First-principles data

the transition state of the gas-phase ligand exchange NbH3Cp2 + Zn(C2H5)2 → NbH2(C2H5)Cp2 + ZnH(C2H5) (singlet path) was studied in ωB97X-D3(BJ), where its distance between the Zn and H atoms of the bond being made equals 1.82 Å and its BO_Mayer(Zn–H) of the forming bond equals 0.29.